Calculated properties

[DFT (PBEsol)] TaNbAl2 in P4/mmm, neutral vacant Nb site (Va_{Nb}), 32-atom host supercell, chemical potentials taken from the elemental phases: E_form = 1.9 eV